Simulation summary

At the rev-vdW-DF2 on r²SCAN+rVV10 geometries level, a defect-free freestanding 1H-MoS2 monolayer with one Cl atom on it (remark: r2SCAN+rVV10 missed the one such barrier measured; bonds of the sheet break open; new bonds form within the sheet; the atom probably desorbs more easily than it passes; partly strain, at r2SCAN+rVV10's lattice constant) shows a through-sheet diffusion barrier measured from the landing position of 7.58 eV.
According to ωB97M-V//ωB97X-D3(BJ), a ligand-exchange intermediate for ScBr3(g) + Ga(CH3)3(g) → Sc(CH3)Br2(g) + Ga(CH3)2Br(g) (singlet, with both the old and the new bonds) (remark: not checked against measurements) has an enthalpy change from the free reactants at 298 K of -120.5 kJ mol⁻¹.
At the HSE06-D3(BJ)//r²SCAN+rVV10 with a CCSD(T) cluster correction level, the etch step (*NH)SiF(CH3)2 + HCl(g) → *NH2 + SiClF(CH3)2(g) (HCl breaking the last Si-N back bond) on α-cristobalite SiO2(101) with 4.9 single silanols per nm² (1.63 nm² cell) (remark: not checked against measurements) shows a net energy change from isolated reactants to isolated products of 0.04 eV, a reaction energy before product desorption (relative to isolated reactants) of -0.45 eV and an E_des of the gaseous product of 0.49 eV.
At the r2SCAN level, an O atom (bonded to 4 Zn; 3.58 Å from the defect) at interstitial H (charge -1; as H on metal; nearest metals Zn at 1.6 Å, Zn at 1.7 Å, Zn at 2.5 Å, Zn at 3.0 Å and Ga at 3.0 Å) in amorphous Ga-Zn oxide (Ga:Zn = 1:5) (remark: not checked against measurements; a learned potential made the glass; usually not the lowest form at this charge; includes a lasting rearrangement of the glass; without the cell's charged background, about 0.2 eV higher per unit of positive charge; with the core hole its sign may differ) shows a ΔE_B(O 1s, initial state) with respect to the pristine-film O average of -0.03 eV and an initial-state contribution to the O 1s binding energy shift, referenced to the same atom with no defect present of -0.23 eV.